Calculated properties

Formula & Space group & System & Theory & Remark & Result & measured \\
\hline
WMoP2As2 & Cm, no. 8 & - & PET-MAD-S 1.6 (machine-learned potential) & - & bulk modulus 152 GPa & - \\
α-NaS & - & - & DFT (PBE) & - & lattice constant a 7.672 Å; lattice constant c 5.383 Å; density 1.999 g/cm³; mean distance to the nearest neighbour 2.527 Å; shortest distance between two atoms 2.147 Å & a = 7.629, c = 5.394 Å (α, Na2O2 type, X-ray diffraction), density 2.01 g/cm³ (α, Na2O2 type) \\
Sn$_{3}$GeSe$_{8}$ & P-3m1 & 2D sheet, 2 layers & DFT (LDA) & - & theoretical band gap 0.19 eV & - \\
4H-Cu & P63/mmc & (0001) surface, 14.5 Å film & MS2 & - & density of states within about 0.2 eV of the Fermi level 0.330 states/eV per atom & - \\
HfZrS3Te & Cm & sheet, 1 layer & DFT (r2SCAN) & doubtful: it includes the strain energy of another functional's geometry & formation energy -1.60 eV per atom & - \\
Mg3SSe2 & P3m1 & (11-20) surface, 6.2 Å film & HSE06@PBE & - & theoretical band gap 3.60 eV & - \\
Ruddlesden–Popper Sr$_{3}$Ti$_{2}$O$_{7}$ & - & nitrogen atom occupying an oxygen lattice site (site 3 of 3), 14.3% N & LDA+U & - & net spin moment of the cell 1 μB; largest spin moment on one atom 0.472 μB & - \\
titanium oxide (TiO$_{2}$) & - & film with its surfaces parallel to the (101) planes, about 10 Å thick, with S for the outermost O & DFT (PBEsol) & - & electron affinity 5.68 eV & - \\
rhombohedral Bi$_{2}$Se$_{3}$ & R-3m & 2D sheet, 1 layer & PBE+D3(BJ) & - & mean electron effective mass 0.11 electron masses & - \\
mercury zinc fluoride (HgZnF$_{4}$) & Cmmm & (100) facet, 14.0 Å film & PBE0@PBE & - & electron affinity 5.64 eV & - \\
hexagonal La$_{2}$O$_{3}$ & P-3m1 & (001) facet, 12.1 Å film & hybrid DFT (HSE06) & - & electron affinity 1.09 eV & La2O3 (P-3m1): electron affinity 1.9 eV \\
WMoS$_{2}$Se$_{2}$ & Pm & 2D sheet, 1 layer & DFT (LDA) & doubtful & ionization potential 6.13 eV & - \\
Au5Sn & R32 & Pd substituting for Au (next to 10 Au and 2 Sn), 5% Pd & DFT (r2SCAN) & - & density of states within about 0.4 eV of the Fermi level 0.284 states/eV per atom & - \\
alpha-Ga$_{2}$O$_{3}$ & - & neutral oxygen monovacancy, 40-atom cell & HSE06@PBE & doubtful: the cell, or its vacuum, may be too small for this result & theoretical widest gap near the Fermi level 3.143 eV; theoretical gap between filled and empty levels 3.143 eV & undoped Ga2O3 (α, corundum, R-3c): band gap 5.1 eV \\
B19 MoPt & - & (001) facet, 9.8 Å film & DFT (PBE) & doubtful: it includes the strain energy of another functional's geometry & surface energy 2.18 J/m² & - \\
magnesium zinc oxide (MgZn$_{3}$O$_{4}$) & Pm-3m & - & DFT (PBE) & - & highest zone-centre vibration of the computed cell 455.8 cm⁻¹; energy of mixing from ZnO and MgO in the Fm-3m structure -4.057 meV/atom & - \\